SevenNet-l3i5 (machine-learned potential) predicts that trigonal Ni3Pd6Sn2Bi (P3m1) has an elastic stiffness constant C11 of 193.2 GPa, an elastic stiffness constant C12 of 147.1 GPa, an elastic stiffness constant C13 of 108.3 GPa, an elastic stiffness constant C33 of 200.6 GPa and an elastic stiffness constant C44 of -4.08 GPa.
DFT-HSE06 predicts that trigonal In2NAs (P3m1) has a calculated energy band gap of 0.0 eV.
DFT-HSE06 gives rhombohedral Au4In3Sn3Sb2 (R3m) (+1% (0001) biaxial strain) an atomic volume of 25 Å³/atom.
PET-OMat-S (machine-learned potential) predicts that tetragonal Ni2CuSn (P4/mmm) has a bulk elastic modulus of 147 GPa.
DFT (LDA) gives rhombohedral OsTlI6 (R-3m) a magnetization M of 0.0 μB/atom.
DFT-PBEsol gives tetragonal Mo5Sb4 (I4/m) an atomic volume of 19 Å³/atom.
DFT-HSE06 predicts that rhombohedral Ga4Al3NAs6 (R3m) has a calculated energy band gap of 0.0 eV.
DFT-PBEsol gives cubic RbYbBr3 (Pm-3m) a bulk elastic modulus of 25 GPa.
OFR2 predicts that Cr2GaN (P63/mmc) has a calculated energy band gap of 0.0 eV.
r2SCAN+D3(BJ) gives triclinic C8H6N2O2Te4 (P-1) an atomic volume of 15 Å³/atom.
DFT-r2SCAN predicts that orthorhombic MgAg2GeTe4 (Fmm2) has an atomic volume of 32 Å³/atom.
DFT-r2SCAN predicts that tetragonal CaAu2Sn7 (I4/mmm) (uniaxially strained by +2.25% along [001]) has an average strain perpendicular to the loading direction of -0.787 %.